First-principles data

crystal & case & functional & result \\
\hline
aqueous species Fe(C2O4)2(H2O)2⁻ & octahedral, sextet, ligand bound by 4 carboxyl O; ligand, in any protonation state: oxalate & B3LYP-D4/C-PCM with 12 explicit outer waters & average distance from iron to the coordinated carboxyl oxygen 2.030 Å; average Fe–O distance to the coordinated water molecules 2.040 Å; number of H-bonds donated by the solute to the outer waters 4; number of H-bonds accepted from outer-shell waters 8 \\
[Fe(C2H4NO2)(H2O)4]⁺ dissolved in water & octahedral, quintet, ligand bound by 1 amine N and 1 carboxyl O; ligand, in any protonation state: glycinate & B3LYP-D4/C-PCM with 12 explicit outer waters & average distance from iron to the coordinated carboxyl oxygen 2.096 Å; average distance from iron to the coordinated amino nitrogen 2.200 Å; average Fe–O distance to the coordinated water molecules 2.190 Å; number of H-bonds donated by the solute to the outer waters 8; number of H-bonds accepted from outer-shell waters 5 \\